First-principles data

According to r2SCAN, Ge1 Li1 Mn1 Ni1 (space group #216) has a net spin moment of 1.00 μB/atom.
At the r2SCAN level, SrSiB2O6 (space group P1) shows a net spin moment of 0.00 μB/atom.
According to r2SCAN+U, Be1 Cl4 Fe2 S1 (space group #141) has a net spin moment of 0.00 μB/atom.
At the r2SCAN+rVV10 level, Co2 Pd1 Se12 Ta4 (space group #12) shows a net spin moment of 0.00 μB/atom.
According to r2SCAN, Si1 Ta1 Tc2 (space group #225) has a net spin moment of 0.00 μB/atom.
At the r2SCAN level, F4 I1 K1 O1 (space group #11) shows a net spin moment of 0.00 μB/atom.
At the r2SCAN level, BSCCO-2212 (Sr2CaBi2Cu2O8) (space group #139) shows a net spin moment of 0.00 μB/atom.
At the PBE level, Au1 Ba1 Na1 (space group #189) shows a net spin moment of 0.00 μB/atom.
At the r2SCAN+rVV10 level, Ca1 S4 Sn1 Sr1 (space group #40) shows a net spin moment of 0.00 μB/atom.
At the r2SCAN level, Au2 Pt2 U1 (space group #139) shows a net spin moment of 0.00 μB/atom.
According to r2SCAN+rVV10, Au3 Bi2 Cs1 Rb2 (space group #166) has a net spin moment of 0.00 μB/atom.
At the r2SCAN+rVV10 level, Ba2 S6 Zr1 (space group #137) shows a net spin moment of 0.00 μB/atom.
According to r2SCAN, Mg3 Pt1 (space group #194) has a net spin moment of 0.00 μB/atom.
According to PBE, Al1 I1 Se1 (space group #31) has a net spin moment of 0.00 μB/atom.
At the r2SCAN+U level, Co2 Mg4 O8 Si1 (space group #139) shows a net spin moment of 0.00 μB/atom.
According to r2SCAN, As3 Cr3 Cs1 (space group #11) has a net spin moment of 0.34 μB/atom.